Within PET-OMat-S (machine-learned potential), AgAuSn8 (space group C222) (+2% (100) biaxial strain, out-of-plane dimension fixed) is found to have a softest optical mode frequency at q = 0 (negative if unstable) of 25.10 cm^-1.
Within HSE06, CaB2ZrS3O3 (space group P1) is found to have a softest optical mode frequency at q = 0 (negative if unstable) of 94.89 cm^-1.
BaIr (space group R-3m) was studied in HSE06 (remark: doubtful), where its softest optical mode frequency at q = 0 (negative if unstable) equals -125.0 cm^-1.
SrMgRh2N2 (space group P4/mmm) was studied in PET-OMAD-S (machine-learned potential), where its softest optical mode frequency at q = 0 (negative if unstable) equals -50.27 cm^-1.
Zn7S5Te2 (space group R3m) was studied in r²SCAN, where its softest optical mode frequency at q = 0 (negative if unstable) equals 29.35 cm^-1, its average lattice thermal conductivity at 300 K equals 9.166 W/m·K, its phonon thermal conductivity perpendicular to the c-axis at 300 K equals 10.41 W/m·K and its κ_l,avg (300 K, no isotope scattering) equals 9.495 W/m·K.
Mg2Pd2Al (space group Immm) (+1% axial strain in the [001] direction) was studied in PET-OMAD-S (machine-learned potential), where its softest optical mode frequency at q = 0 (negative if unstable) equals 68.15 cm^-1.
SrPd2In (space group P63/mmc) was studied in HSE06, where its softest optical mode frequency at q = 0 (negative if unstable) equals 35.84 cm^-1.
Nb3Te4 (space group P63/m) was studied in PET-MAD-S 1.6 (machine-learned potential), where its softest optical mode frequency at q = 0 (negative if unstable) equals 49.10 cm^-1.